Simulation summary

Cr replacing Sn in rutile tin dioxide (charge -1, spin 3/2, about D2h symmetry, nucleus: Sn with 6 O at 2.04 to 2.09 Å, 3.15 Å from the atom with the most spin, mean of 2 alike) was studied in HSE06, where its net spin within the atom's Voronoi cell equals 0.005 electrons, its site-projected net spin of s character (PAW sphere) equals 0.007 electrons and its spin-up minus spin-down p occupation in the atom's PAW sphere equals 0.002 electrons.